DFT results

Task: estimate the DFT-r2SCAN result for YAl6 (P4/nbm).
Answer: zz component of the Y electric-field-gradient tensor in its principal axis system 0.51 ×10²¹ V/m² and electric field gradient asymmetry η at the yttrium nucleus 0.00

Task: estimate the r²SCAN+U result for NiRhRuO6 (P-31c).
Answer: formation energy relative to the convex hull 97 meV/atom and mass density 6.31 g/cm3